- orthorhombic TiGeO₄ (Cmmm, #65): MPB, on r²SCAN with the gap of HSE06 least pitch of two waveguides at 450 nm 580 nm
- rhombohedral Nb₂TiBi₂Ba₂O₁₂ (R-3m, #166): MPB, on r²SCAN with the gap of HSE06 least pitch of two waveguides at 450 nm 574 nm
- triclinic Ti₃Mg₂Bi₄PbO₁₅ (P1, #1): MPB, on r²SCAN with the gap of HSE06 least pitch of two waveguides at 450 nm 586 nm
- rhombohedral AlBe₃PSe₃ (R3m, #160): MPB, on r²SCAN with the gap of HSE06 least pitch of two waveguides at 450 nm 498 nm
- wolframite-type TaGaO₄: MPB, on r²SCAN with the gap of HSE06 least pitch of two waveguides at 450 nm 691 nm